DFT results

Formula & Space group & Case & Method & Remark & Result \\
\hline
CH$_3$CH$_2$O on F/Rh(111) at an F precoverage of 9.9 atoms/nm² & - & supercell area of 1.01 nm² & rev-vdW-DF2 & - & net Bader charge on the adsorbate -0.18 e; work function change on adsorption -0.88 eV; highest harmonic wavenumber of the adsorbate 3048 cm-1 \\
amorphous In-Ga-Zn oxide (In:Ga:Zn = 1:3:6) & - & O atom (neighbours Zn at 1.91 Å (which has 4 O), Zn at 1.94 Å (4 O), In at 2.14 Å (5 O), In at 2.37 Å (4 O); 3.3 Å from the defect) at an O vacancy holding one H (charge -1; as H on metal; the missing O was bonded to 3 In and 1 Zn; nearest metals In at 2.1 Å, Zn at 2.3 Å, In at 2.4 Å, In at 2.4 Å and In at 3.1 Å) & LAK on r²SCAN geometries & such values missed their lab check; a learned potential made the glass; it may ionize in a larger cell; metals trap two of the electrons, and in HSE06 such forms are almost never as stable as charge +1 & quadrupole coupling C_Q of ¹⁷O 1.47 MHz; field-gradient asymmetry η 0.75 \\
the reaction Ru(C6H6)(chd)* → Ru(cyclo[CCHCHCHCHCH])(chd)* + H* on Ru(0001) precovered with 2.5 CN per nm² & - & 1.59 nm² cell, chd: 1,3-cyclohexadiene & harmonic transition-state theory on r²SCAN+rVV10//rev-vdW-DF2 & the same calculation in rev-vdW-DF2 missed its lab check on clean surfaces' barriers; an adsorbate's ring lies on the surface, and has nearly left its metal & log10 of the backward rate constant in s⁻¹ (300 °C, per site at unit coverages) -18.0 \\
fluorinated wurtzite-phase ZnO(10$\bar{1}$0) carrying 11.9 F/nm² & - & surface F atom (bonded to Zn, and to Ti of the adsorbate; level with the adsorbate-free surface's top heavy atom) beside reacted TiCl4 (split into Cl3Ti (on F, O and Zn) and Cl (on Zn)), adsorbate coverage of 0.75 per nm² & PBEsol ΔSCF on r²SCAN+rVV10 geometries & its lab check passed, but had no case like this; the surface is metastable, as it has a lower form; other products may be lower & core-level F 1s binding energy (from the vacuum level of the adsorbate-free surface, calibrated to one measured line) 691.89 eV \\
MgSiO$_3$ glass & - & reaction Mg-O + HCl → Mg-Cl + H-O of one molecule with one Mg-O bond, at a representative 2.1 Å Mg–O bond, with the attacked Mg coordinated by 5 O, and the leaving O by 1 Si and 3 Mg at 89°, 94° and 141° to that bond & r²SCAN+rVV10 & this method missed its lab check on reaction energies; a learned potential made the glass; other bonds change too; the search is unsure in glasses with a metal; the molecule falls apart with no barrier; includes a settling of the glass itself & reaction energy (from the free gas and the empty glass, negative if favourable) -0.12 eV \\
hexagonal La$_2$O$_3$ & P$\bar{3}$m1 & Zn$_{La}$, charge +1, spin 1, about Cs symmetry, nucleus: La with 7 O at 2.34 to 2.77 Å, 2.76 Å from the atom with the most spin & HSE06 & a lower, rearranged state exists & net spin on the atom (in its Voronoi cell) -0.009 electrons; net p spin on the atom (in its PAW sphere) -0.001 electrons; net d spin on the atom (in its PAW sphere) -0.004 electrons; net f spin on the atom (in its PAW sphere) -0.001 electrons \\
hydroxylated anatase TiO$_2$ (001) facet with 4.7 singly coordinated OH groups per nm² & - & surface Ti atom (bonded to 5 O, and to N of the adsorbate; 1.5 Å below the adsorbate-free surface's top heavy atom) beside intact adsorbed trimethyl(pyrrolidino)silane, adsorbate coverage of 0.78 per nm² & PBEsol ΔSCF on r²SCAN+rVV10 geometries & its lab check passed, but had no case like this; the real surface's full reconstruction is left out; its calibration, in a metal, may not carry over; at best metastable, as a reacted form is lower; less sure for a transition metal in a compound & core-level Ti 2p3/2 binding energy (from the vacuum level of the adsorbate-free surface, calibrated to one measured line) 462.87 eV \\
bare Si$_{0.5}$Ge$_{0.5}$(100) with buckled dimers (p(2×2)) & - & etch step SF6(g) → 2 F (each on 1 Si) + SF4 (on 1 Ge), where the SF4 is held only through its F, with no bond from its S to the surface (SF6 breaking its S-F bond), cell area 1.22 nm² & HSE06-D3(BJ)//r²SCAN+rVV10 & not checked against measurements; one random arrangement of the alloy & activation barrier (from the adsorbed state) 0.74 eV; transition-state energy (relative to the separated reactants) 0.46 eV; reverse barrier 5.01 eV; overall barrier (largest rise from any state to a later one) 0.74 eV \\